Crystal & Symmetry & Functional & Volume [Å³/atom] \\
\hline
AlB2 & P6/mmm & PBEsol & 8.4 \\
Nb2RhAl3 & P63/mmc & r²SCAN+SOC & 15.4 \\
NbMoN & P4/nmm & PET-OMat-S (machine-learned potential) & 12.7 \\
Ge9C & Cm & r2SCAN & 20.3 \\
CaSrPbBaTe4 & P2/m & MACE-MPA-0 (machine-learned potential) & 37.7 \\
AlNiO4 & Pmmm & PBEsol & 8.9 \\
Pd3PtSe8 & R-3 & r2SCAN & 20.2 \\
Pt10CdSbSi2 & I4/mmm & PBEsol & 15.7 \\
ScYO3 & R-3 & PBEsol & 12.8 \\
MgCuInTe3 & Cm & PET-OMat-S (machine-learned potential) & 32.3 \\
ZnHgGe2P2As2 & P1 & r2SCAN & 22.5 \\
SrCuInS3 & Cmcm & r2SCAN & 20.9 \\
CsNa2TaS4 & I-42m & r2SCAN & 29.6 \\
Ni2Pt2Fe & R3m & PET-OMat-S (machine-learned potential) & 13.2 \\
Nb2TaSr4LiO12 & I4/mmm & PBEsol & 12.8 \\
Ru5ZrSc4 & P4/mmm & PBEsol & 16.1 \\
GaAl2CuIr4 & Fmm2 & PET-OMAD-S (machine-learned potential) & 13.3 \\
MnK2I2Cl4 & I4/mmm & r2SCAN & 30.6 \\
AlGa2AgLa & I-4m2 & optPBE-vdW & 21.0 \\
HgBa2P2 & Cmc21 & HSE06 & 30.6 \\
ZnRh2Ba & R3m & PET-OMat-S (machine-learned potential) & 23.8 \\
TiTa2Ba3O9 & P-3m1 & SevenNet-0 (machine-learned potential) & 13.9 \\
W12MoNb2Ta & Fmmm & r2SCAN & 16.2 \\
ScGa5N6 & C2/m & PET-MAD-S 1.6 (machine-learned potential) & 9.7 \\
Zn2Pb3S2Te3 & Cm & HSE06 & 31.9 \\
BaCa2La3Ge3Sn3 & C2 & r2SCAN & 30.0 \\
GaAl2Li3O6 & Cm & r2SCAN & 10.2 \\
SnTi4N2O & Amm2 & r2SCAN & 12.0 \\
YBiO3 & Pna21 & MACE-MPA-0 (machine-learned potential) & 15.9 \\
MgGeN2 & I-42d & LDA & 11.5 \\
PtI3 & C2/c & PET-OMat-S+D3(BJ) (machine-learned potential) & 32.4 \\
ordered ZnP0.5SbAs0.5 & Cc & r2SCAN & 25.3 \\